Calculated properties

At the PBEsol level, P in place of Si at the Σ = 5 (310) symmetric tilt grain boundary (tilt axis [001]) in fluorite CoSi2 (one impurity atom per 0.89 nm²) (remark: not checked against measurements) shows a lowest segregation energy, referenced to a substitutional site in bulk CoSi2 (negative values favour segregation) of -0.55 eV.

According to r2SCAN, Cl replacing Si at the coincidence-lattice interface between Si-terminated CoSi2(111) and N-terminated TaN(0001) in the WC structure (solute at an Si site, 2.3 Å from the interface plane, 0.86 nm² of interface per solute atom, matching 7:12 surface unit cells, rotated 10.9°, TaN at -2.2% and -2.2% strain) (remark: not checked against measurements; an idealized interface, with no sites tried inside the TaN; a lower structure may exist; the clean interface may be only metastable) has a bulk-to-segregation-site energy difference for the solute, substitutional in bulk CoSi2 as reference (negative = exothermic segregation) of -0.59 eV.